Simulation summary

ZnAl₆As₄Se₄ (space group Pm), Be_Al by r²SCAN+rVV10, against HSE06's band edges → ionisation energy of the defect's deepest level with respect to the closer band edge 0.36 eV, EC − ED 2.14 eV, dopant acceptor level above the VBM 0.36 eV
ordered InSe₀.₂₅S₀.₇₅ (space group Pmn2₁), Cd_In by r²SCAN+rVV10, against HSE06's band edges → ionisation energy of the defect's deepest level with respect to the closer band edge 0.29 eV, EC − ED 0.29 eV, dopant acceptor level above the VBM 1.20 eV
CuHgBe₂GaTe₅ (space group C2), Hᵢ by r²SCAN+rVV10, against HSE06's band edges → ionisation energy of the defect's deepest level with respect to the closer band edge 0.58 eV, EC − ED 0.94 eV, acceptor level above the VBM 0.58 eV, ΔE_form(H_i, q = +1) at the VBM 1.36 eV
langasite-type La₃Ga₅SnO₁₄, Zn_Ga by r²SCAN, against HSE06's band edges → ionisation energy of the defect's deepest level with respect to the closer band edge 1.33 eV, dopant acceptor level above the VBM 1.33 eV